r2SCAN+rVV10 shifted to the HSE06 gap predicts that Rb3GdI4Br2 (C2) has an optical absorption edge at 1 μm⁻¹ (direct transitions only) of 4.62 eV, a calculated energy difference ΔE (absorption onset minus band gap) of 0.10 eV, an optical absorption edge at 10 μm⁻¹ (direct transitions only) of 5.70 eV, an optical absorption coefficient for vertical transitions at a wavelength of 589 nm of 0.00 per μm and a theoretical maximum power conversion efficiency of a 0.5 μm thick solar cell from direct absorption of 0.0 %.
r2SCAN gives PtAg3Au12 (P4/mmm) a reflectance at 450 nm of 47 %, a reflectance at 550 nm of 60 %, a reflectance at 633 nm of 75 % and a reflectance at 650 nm of 77 %.
r2SCAN gives Ba2Cu2Al (Immm) a Vzz(Ba) of -2.45 ×10²¹ V/m², a barium electric field gradient (EFG) asymmetry parameter of 0.53, an absolute value of the nuclear quadrupole coupling constant of barium of 14.0 MHz, a highest Ba NQR frequency of 7.32 MHz, a Vzz(Cu) of 3.55 ×10²¹ V/m² and a copper electric field gradient (EFG) asymmetry parameter of 0.65.
r2SCAN predicts that DyB2C2 (P4/mbm) has a G of 135 GPa, a Young's modulus of 328 GPa, a Poisson's ratio ν of 0.21, a crystal density of 6.83 g/cc, a modulus of hydrostatic compression of 167 GPa and an AU of 0.91.
r2SCAN predicts that La3HfP4 (Cmmm) has a plasma energy ħω_p of 3.62 eV, an rms electron group velocity at EF of 7.17 ×10⁵ m/s, a ρ0λ product of 27.1 ×10⁻¹⁶ Ω m², a minimum unscreened plasma frequency of 3.58 eV, a largest principal plasma frequency of 3.70 eV and a resistivity–mean free path product along the best axis of 26.4 ×10⁻¹⁶ Ω m².
r2SCAN gives Mg4Rh3Au (R-3m) an ε2^inter(0.5 eV) of 21, an ε2^inter(0.75 eV) of 21, an ε2^inter(1 eV) of 25, an ε2^inter(1.25 eV) of 29, an ε2^inter(1.5 eV) of 26 and an ε2^inter(2 eV) of 18.
r2SCAN predicts that Sc2WC2 (C2/c) has an ε2^inter(0.5 eV) of 45, an ε2^inter(0.75 eV) of 31, an ε2^inter(1 eV) of 25, an ε2^inter(1.25 eV) of 20, an ε2^inter(1.5 eV) of 16 and an ε2^inter(2 eV) of 10.
r2SCAN+rVV10 gives C10H10N4O4S2 (P21/c) an E_f of -0.32 eV/atom.
r2SCAN+rVV10 gives Tl3Ce3FeSe8 (R-3m) a D(EF) of 0.93 per eV per atom.
r2SCAN gives Sc5AsS5 (C2/m) a CIE 1976 lightness of 51, a redness (a*) of -3, a colour coordinate b* of -11 and a chroma in the CIE L*a*b* colour space of 12.
r2SCAN gives V2PdPt (Cmmm) a plasma energy ħω_p of 4.13 eV, an rms electron group velocity at EF of 3.17 ×10⁵ m/s, a ρ0λ product of 10.1 ×10⁻¹⁶ Ω m², a minimum unscreened plasma frequency of 3.44 eV, a largest principal plasma frequency of 4.96 eV and a resistivity–mean free path product along the best axis of 7.81 ×10⁻¹⁶ Ω m².
r2SCAN+rVV10 gives K4Na3AgCl8 (R-3m) a calculated E_gap of 3.96 eV.